Computed values

a test of r²SCAN+U's magnetic order (no splitting calculated) run on tetragonal V4O5 (I4/m) (remark: not an altermagnet) finished: HSE06 mean altermagnetic band splitting = 0.000 eV
HSE06 run on monoclinic PbBiFeMoO6F (Cc) finished: HSE06 mean altermagnetic band splitting = 0.060 eV
a test of r²SCAN+U's magnetic order (no splitting calculated) run on monoclinic NaLi2Ni(CO3)(PO4) (P2_1) (remark: not an altermagnet) finished: HSE06 mean altermagnetic band splitting = 0.000 eV
a test of r²SCAN's magnetic order (no splitting calculated) run on zincblende manganese selenide (F-43m) (remark: not an altermagnet) finished: HSE06 mean altermagnetic band splitting = 0.000 eV
HSE06 run on orthorhombic AlV2O4 (P2_12_12_1) finished: HSE06 mean altermagnetic band splitting = 0.006 eV
a study of an altermagnet's splitting in HSE06 (with r²SCAN+U's k-mesh correction) run on monoclinic iron(II) oxide (P2) (remark: from a coarse k-mesh) finished: HSE06 mean altermagnetic band splitting = 0.073 eV
a test of r²SCAN+U's magnetic order (no splitting calculated) run on tetragonal Cu2SiO4 (I-42m) (remark: not an altermagnet) finished: HSE06 mean altermagnetic band splitting = 0.000 eV
a study of an altermagnet's splitting in HSE06 (with r²SCAN+U's k-mesh correction) run on tetragonal Cr5Nb2W2O18 (P4_2nm) (remark: from a coarse k-mesh) finished: HSE06 mean altermagnetic band splitting = 0.357 eV
a test of r²SCAN's magnetic order (no splitting calculated) run on tetragonal Mn2TiO6 (P4_2/mnm) (remark: not an altermagnet) finished: HSE06 mean altermagnetic band splitting = 0.000 eV
a test of r²SCAN+U's magnetic order (no splitting calculated) run on monoclinic NiV2O5 (C2/c) (remark: not an altermagnet) finished: HSE06 mean altermagnetic band splitting = 0.000 eV
HSE06 run on Rh2O3(II)-type iron(III) oxide finished: HSE06 mean altermagnetic band splitting = 0.051 eV
HSE06 run on tetragonal CaFeN2 (I-42d) finished: HSE06 mean altermagnetic band splitting = 0.056 eV
a test of r²SCAN+U's magnetic order (no splitting calculated) run on Ba2VO4 (P21/c) finished: HSE06 mean altermagnetic band splitting = 0.000 eV
a test of r²SCAN+U's magnetic order (no splitting calculated) run on monoclinic MnFeF6 (P2/c) finished: HSE06 mean altermagnetic band splitting = 0.000 eV
a test of r²SCAN+U's magnetic order (no splitting calculated) run on CuB2O4 (I-42d) (remark: not an altermagnet, but too close in energy to one to be ranked) finished: HSE06 mean altermagnetic band splitting = 0.000 eV
a test of r²SCAN+rVV10's magnetic order (no splitting calculated) run on monoclinic Mn2HTeBr (C2) (remark: not an altermagnet) finished: HSE06 mean altermagnetic band splitting = 0.000 eV
HSE06 run on Ba2Sr2MnFeWSbO12 (P42) finished: HSE06 mean altermagnetic band splitting = 0.200 eV
a test of r²SCAN+U's magnetic order (no splitting calculated) run on monoclinic Li2Fe3O5 (C2/m) finished: HSE06 mean altermagnetic band splitting = 0.000 eV
HSE06 run on orthorhombic PbFe2TeO6 (Cmc2_1) finished: HSE06 mean altermagnetic band splitting = 0.015 eV
a study of an altermagnet's splitting in HSE06 (with r²SCAN+U's k-mesh correction) run on tetragonal manganese orthosilicate (I-42d) (remark: from a coarse k-mesh) finished: HSE06 mean altermagnetic band splitting = 0.028 eV
a test of r²SCAN's magnetic order (no splitting calculated) run on Bi2MnFeO6 (P1) (remark: not an altermagnet) finished: HSE06 mean altermagnetic band splitting = 0.000 eV
a study of an altermagnet's splitting in HSE06 (with r²SCAN+U's k-mesh correction) run on hexagonal cobalt(II) oxide (P6_3/mmc) (remark: from a coarse k-mesh) finished: HSE06 mean altermagnetic band splitting = 0.068 eV
a test of r²SCAN+U's magnetic order (no splitting calculated) run on triclinic Gd2V2O7 (P-1) (remark: not an altermagnet) finished: HSE06 mean altermagnetic band splitting = 0.000 eV
HSE06 run on AgNiF4 (I41md) finished: HSE06 mean altermagnetic band splitting = 0.045 eV